DFT results

GaIn2Pd4La (R-3m) | r2SCAN meta-GGA | spectral width of the indefinite-permittivity range 0.00 eV | ⟨ε2^inter⟩ (800–2500 nm) 34